Calculations on the reaction MoO2Br* + H2 → MoHO2* + HBr on AlN(0001) surface (3/4 ML NH2 + 1/4 ML NH3 atop Al) bearing N-MoO2Br* formed from N-H* and MoO2Br2 with release of HBr (simulation cell cross-section 1.00 nm²) with HSE06-D3(BJ)//r2SCAN+rVV10 (remark: not checked against measurements; the adsorbed by-product has given its proton to another atom; the polar slab has an unscreened field; the precursor's own reaction is doubtful) yield a ΔE_rxn (separated reactants → adsorbed products) of 0.89 eV and an energy of desorption of the volatile product of 0.56 eV.
With r2SCAN+rVV10, we obtain for bis(1-dimethylamino-2-propoxo)copper adsorbed on methylated a-SiO2 slab modeling SiOCH, bearing 2.8 Si-CH3 groups and 1.4 OH groups per nm² (simulation cell cross-section 1.45 nm²) (remark: one patch of a glass that a learned potential made; the slab may have a lower form) a Δμ per cell on adsorption (positive for positive end outward) of 0.36 e Å, a zero-point energy correction to the adsorption energy of 0.04 eV and an adsorption entropy ΔS_ads at 250 °C and 1 bar, harmonic approximation of -215 J/(mol K).
With rev-vdW-DF2//r2SCAN+rVV10, we obtain for the reaction Ru(tmm)(CO)3 → Ru(tmm)(CO)2* + CO* (Ru(tmm)(CO)3 = tricarbonyl(trimethylenemethane)ruthenium) on bare Cu(110) (1.08 nm² cell) (remark: not checked against measurements) a reaction energy before product desorption, relative to the separated reactants, with the surface annealed of -1.41 eV.
With optB88-vdW//r2SCAN+rVV10, we obtain for the reaction [C8H18O3P]* + MoO2Cl2 → Cl* + [C8H18O3P]MoO2Cl* at a full inhibitor layer of octylphosphonic acid (bound by OctPO3H2 → PC8H18O3* + ½ H2; 5.9 per nm²) on bare molybdenum(110) (simulation cell cross-section 1.54 nm²) (remark: not checked against measurements; a structure isn't fully relaxed; from a constrained structure, not a true saddle; its electronic state is in doubt) a transition-state energy relative to the separated reactants of 4.35 eV and an activation barrier from the adsorbed state of 5.00 eV.
With transition-state theory on r2SCAN+rVV10, we obtain for MoO2Cl2 adsorbed on a full inhibitor layer of acetic acid (bound by AcOH → C2H3O2* + ½ H2; 7.2 per nm²), less one molecule per cell, on bare Pt(111) (1.67 nm² cell) (remark: not checked against measurements; with estimated vibrations) an E_a(molecular desorption, 400 °C) in the Arrhenius rate law of 0.60 eV, a base-10 logarithm of the Arrhenius A factor for non-dissociative desorption in s⁻¹ at 400 °C of 16.4, a log10 of the rate coefficient for molecular desorption in s⁻¹ at 250 °C of 10.6, a log10 of the rate coefficient for molecular desorption in s⁻¹ at 400 °C of 11.9 and a log10 of the rate coefficient for molecular desorption in s⁻¹ at 550 °C of 12.7.
With transition-state theory on rev-vdW-DF2//r2SCAN+rVV10, we obtain for tetrakis(ethylmethylamido)hafnium adsorbed on Cl/Si(100)-(2×1) at one Cl per dimer atom (1.18 nm² supercell, gas pressure 10 Pa) (remark: not checked against measurements; an electron probably moves on adsorption; crowded by its periodic images) a log10 θ_mol,eq (fractional, non-reactive) at 250 °C of -9.5.
With optB88-vdW//r2SCAN+rVV10, we obtain for the reaction Hf(NMe2)4 → Hf(NMe2)3* + NMe2* (Hf(NMe2)4 = tetrakis(dimethylamido)hafnium) at a full inhibitor layer of aniline (bound by aniline → C6H6N* + ½ H2; 3.5 per nm²), less one molecule per cell, on W(110) + (2×1)-O(3-fold hollow) at θ = 1/2 (simulation cell cross-section 1.70 nm²) (remark: not checked against measurements; from a constrained structure, not a true saddle) a transition-state energy relative to the separated reactants of -0.02 eV and an activation barrier from the adsorbed state of 1.29 eV.
Calculations on H2 adsorbed on a full inhibitor layer of octylphosphonic acid (bound by OctPO3H2 → PC8H18O3* + ½ H2; 5.0 per nm²) on bare TiN(100) (1.78 nm² cell) with r2SCAN+rVV10 (remark: this method missed its lab check on layers' densities and losses) yield an energy of molecular adsorption, with negative values meaning bound of -0.24 eV.
With transition-state theory on r2SCAN+rVV10, we obtain for the reaction [C2H3O2]* + MoO2(acac)2 → acac* + [C2H3O2]MoO2(acac)* (MoO2(acac)2 = bis(acetylacetonato)dioxomolybdenum) at a full inhibitor layer of acetic acid (bound by AcOH + OH* → C2H3O2* + H2O; 5.4 per nm²), less one molecule per cell, on a-Al2O3 (7.2 OH/nm²) (1.11 nm² supercell, gas pressure 10 Pa) (remark: not checked against measurements; from a constrained structure, not a true saddle; one patch of a glass that a learned potential made; the reference layer relaxed to a lower form; the slab has a lower form; with estimated vibrations) a log10 A (s⁻¹), reaction from the adsorbed state, 250 °C of 10.2 and a log10 of the first-order rate constant for reaction of the adsorbed species, in s⁻¹, at 250 °C of -13.1.
With r2SCAN+rVV10, we obtain for the reaction O-H* + Hf(NMe2)4 → O-Hf(NMe2)3* + HNMe2 (Hf(NMe2)4 = tetrakis(dimethylamido)hafnium) at a full inhibitor layer of acetylacetone (enol) (bound by Hacac + OH* → C5H7O2* + H2O; 2.5 per nm²) on amorphous-like RuO2 layer on Ru(0001) with 3.8 surface OH per nm² (modelling Ru's native oxide) (simulation cell cross-section 1.57 nm²) (remark: its electronic state is in doubt; one patch of a glass that a learned potential made) a transition-state H–N distance (reacting atoms) of 1.55 Å, a transition-state Hf–O distance (reacting atoms) of 4.10 Å, a transition-state O–H distance (reacting atoms) of 1.10 Å and a transition-state Hf–N distance (reacting atoms) of 2.22 Å.
With transition-state theory on HSE06-D3(BJ)//r2SCAN+rVV10, we obtain for the reaction N-H* + Hf(NMe2)4 → N-Hf(NMe2)3* + HNMe2 (Hf(NMe2)4 = tetrakis(dimethylamido)hafnium) at a full inhibitor layer of octylphosphonic acid (bound by OctPO3H2 + NH2* → PC8H18O3* + NH3; 4.3 per nm²), less one molecule per cell, on amorphous Si3N4 with 4.3 NH2 and 4.3 NH per nm² (1.16 nm² cell, gas at 10 Pa) (remark: not checked against measurements; from a constrained structure, not a true saddle; its edge-sharing tetrahedra may be unusually reactive; one patch of a glass that a learned potential made; the final products' energy is unknown; the reference layer relaxed to a lower form; the slab has a lower form; with estimated vibrations) a log10(r_net / s⁻¹) per site at 150 °C, competing reactions neglected of -63.4, a log10(r_net / s⁻¹) per site at 250 °C, competing reactions neglected of -52.5 and a log10(r_net / s⁻¹) per site at 350 °C, competing reactions neglected of -45.2.
With transition-state theory on r2SCAN+rVV10, we obtain for the reaction Mo(NtBu)2(NMe2)2 → C12H29MoN4* + H* (by C-H scission; Mo(NtBu)2(NMe2)2 = bis(tert-butylimido)bis(dimethylamido)molybdenum) on bare Co(0001) (1.47 nm² cell, gas at 10 Pa) (remark: this method missed its lab check on sticking probabilities; with estimated vibrations) a log10 A (s⁻¹), reaction from the adsorbed state, 250 °C of 12.1 and a log10 of the first-order rate constant for reaction of the adsorbed species, in s⁻¹, at 250 °C of 6.3.